* BeZnS₂ in Cm, (010) face, 9.0 Å thick layer: r2SCAN+D4 surface energy γ 0.7 J m-2
* Fr₂PdH₆ in Fm3̄m, (110) face, 9.6 Å thick layer: HSE06 hybrid DFT surface energy γ 0.1 J m-2